DFT results

rhombohedral In3Te2 (space group R-3m, No. 166) by r2SCAN+rVV10 => states at Fermi level 0.329 per eV per atom
BaMn4Cl12 (space group Im-3) by r2SCAN+U+rVV10 => states at Fermi level 0.23 per eV per atom